With r²SCAN, we obtain for K2MgH3F in Immm (+2% biaxial strain in the (001) plane) a lowest optical phonon at the zone centre (negative if imaginary) of 108.7 cm⁻¹, a mean electronic relative permittivity of 2.602 and a long-wavelength refractive index (mean over directions) of 1.613.

With vdW-DF2, we obtain for SrAg3Si2 in P6/mmm a lowest optical phonon at the zone centre (negative if imaginary) of 36.50 cm⁻¹.

With HSE, we obtain for YScCSe in No. 187 (remark: without LO-TO splitting) a highest zone-center phonon of 576 cm-1.

With HSE, we obtain for Ba4O3 in P-43m (+3.6% biaxial strain in the (111) plane) a calculated smallest direct gap of 0.665 eV, an energy relative to the unstrained cell of 13.49 meV/atom and a mean in-plane stress, positive in tension of 1.821 GPa.

With GGA-PBEsol, we obtain for ordered Ga0.5Al0.5As0.75Sb0.25 in No. 5 (-2% biaxial strain in the (001) plane) a volume of 23.6 Å³/atom.

With r²SCAN, we obtain for ordered Al0.25Ga0.75Sb0.75P0.25 in No. 160 a density of 4.931 g/cm³, a mean distance to the nearest neighbour of 2.513 Å, a lattice constant a of 8.442 Å, a lattice constant c of 10.35 Å, a mean distance from Ga to its 4 nearest neighbours of 2.587 Å and a mean distance from Al to its 4 nearest neighbours of 2.592 Å.

Calculations on Fe3Ni4Ga in P4/mmm with GGA-PBEsol (remark: without LO-TO splitting) yield a highest zone-center phonon of 296 cm-1.

With HSE12s, we obtain for BaAu2GaGe (barium gold gallium germanide) in No. 22 a calculated band gap of 0.00 eV.

With GGA-PBEsol, we obtain for ordered Zn1.5Cd0.5GaPN4 in No. 1 a lowest optical phonon at the zone centre (negative if imaginary) of 103.8 cm⁻¹, a mean electronic relative permittivity of 5.681 and a long-wavelength refractive index (mean over directions) of 2.384.

With r²SCAN, we obtain for In8SnPb intermetallic in No. 12 (-1.6% biaxial strain in the (010) plane) a lattice constant a of 27.75 Å, a lattice constant b of 3.549 Å, a lattice constant c of 5.522 Å, a density of 7.748 g/cm³, a mean distance to the nearest neighbour of 3.244 Å and a shortest distance from Sn to its first shell of neighbours of 3.272 Å.

With r²SCAN, we obtain for MgHgO2 in R-3m (+2% uniaxial strain along [1-100]) (remark: without LO-TO splitting) a highest zone-center phonon of 676 cm-1.

With PET-MAD-S 1.6 (machine-learned potential), we obtain for LiBaP (lithium barium phosphide) in No. 194 a formation energy of -1.13 eV/atom.

With GGA-PBEsol, we obtain for Ag4InBi3Sb4 in Pm (on the lattice of Ag4InSn3Sb4) a density of states within about 0.4 eV of the Fermi level of 0.410 states/eV per atom.

With TM, we obtain for KNaO in P4/nmm a formation energy of -1.19 eV/atom.

Calculations on LaAuSe2 in Pnnm with HSE yield a lattice constant a of 6.591 Å, a lattice constant b of 7.591 Å, a lattice constant c of 4.614 Å, a density of 7.105 g/cm³, a mean distance to the nearest neighbour of 2.590 Å and a shortest distance from La to its first shell of neighbours of 3.039 Å.

With GGA-PBEsol, we obtain for Cd2Sn2AsBiSb2 in C2 a bulk modulus of 42 GPa.